First-principles data

At the DFT (PBEsol) level, the cesium yttrium germanide CsY4Ge5 (Cmcm, no. 63) shows a magnetic moment per atom of 0.00 μB/atom. According to r2SCAN0, Al16Hf7PO39N (P1) has a calculated energy band gap of 6.73 eV.